TbAu2Si2 (No. 139), (001)-oriented surface, terminated by a half-occupied layer of Au, with Si beneath
functional: r2SCAN
electron work function: 4.36 eV